Q: What does PET-OMat-S (machine-learned potential) give for LaRh2ZnIn2 intermetallic [Cccm] (remark: doubtful: the cell and its end members may not have kept one structure)?
A: The energy of mixing from LaRh2Zn3 and LaRh2In3 in the P6/mmm structure is 12.37 meV/atom.